Cs2GeTe3 (C2/m) by r2SCAN+rVV10 => shear modulus 4 GPa, modulus of elasticity 11 GPa
Tl3BO3 (thallium(I) orthoborate) (P6_3/m) by r2SCAN meta-GGA => high-frequency dielectric constant ε∞ (r2SCAN) 5.78
Zn2SiO4 (zinc silicate) (I-42d), P_i by r2SCAN, against HSE06's band edges => position of the defect's donor level below E_CBM 1.20 eV, acceptor ionisation energy (EA − EV) 3.85 eV, trap depth of the deepest defect level, relative to the nearest band edge 2.24 eV
RhAs2 (rhodium diarsenide) (P2_1/c) by the study of doping limits (r2SCAN, against HSE06's band edges) => p-type doping limit above the VBM -0.95 eV, n-type Fermi-level limit below EC -0.89 eV, larger of the n-type and p-type doping limits -0.89 eV
triclinic silver dimolybdate by r2SCAN meta-GGA => density 5.90 g/cc, energy above the convex hull of competing phases -1 meV/atom, cohesive energy of the solid 4.93 eV per atom
Hf3GeO8 (I-42m), gap: HSE06, wavelength: 589, thickness: 500 by r2SCAN meta-GGA => calculated EP at the smallest direct gap 0.33 eV
ZnCu2SiSe2S2 (P1) by r2SCAN+rVV10 => calculated energy gap 1.57 eV
Y4BaSi5O17 (P2_1/m) by HSE06 hybrid DFT => calculated direct gap Eg^dir 6.66 eV
ordered Mg0.875Zn0.125Ga2Te2Se2 (C2) by HSEsol => average volume per atom 27.9 Å³ per atom
Al2Mn (100) (Immm) by r2SCAN meta-GGA => r²SCAN adsorption energy of F -1.855 eV
luzonite Ga0.75Al0.25As (210) by r2SCAN+rVV10 => surface energy σ 1.06 J/m^2
CdAsP (I2_12_12_1) by r2SCAN+rVV10 => density 5.17 g/cc, energy above the convex hull of competing phases 24 meV/atom, cohesive energy of the solid 2.78 eV per atom
Ag2KTe2 (11-2) (P2_1/m) by r2SCAN+rVV10 => electron work function 4.62 eV
ZrSc5N4 (Cm) by DFT (PBEsol) => average volume per atom 13.8 Å³ per atom
Ni2TiSn (Fm-3m) by r2SCAN meta-GGA => shear modulus 46 GPa, modulus of elasticity 127 GPa
ThMn2Si2 (I4/mmm) by r2SCAN meta-GGA => highest magnetic moment on any atom 3.37 Bohr magnetons, Js 0.00 T, absolute spin polarisation at the Fermi level 0.00 %, min(E_non-FM) − EFM -106 meV per magnetic atom [experiment: ordered moment = 1.75 μB (tetragonal, for Mn)]